First-principles data

* (100)-oriented LaNiAgSi$_{2}$ surface (space group P4/nmm), slab thickness = 8.3 Å: HISS E$_{vac}$ − E$_{F}$ 3.99 eV
* Ti$_{2}$MoCu (space group Fm-3m): PET-OMAD-S (machine-learned potential) compression modulus 158 GPa
* RuPt$_{6}$Pd (space group P4/mmm), neutral Pt-site vacancy (next to 8 Pt and 4 Ru), 32-atom cell, chemical potentials of the pure elements: r²SCAN+SOC (remark: doubtful: it includes the strain energy of another functional's geometry) energy of formation 0.82 eV
* (010)-oriented YAu$_{6}$Al surface (space group C2/m), slab thickness = 10.8 Å: HSE calculated VBM–CBM gap 0.00 eV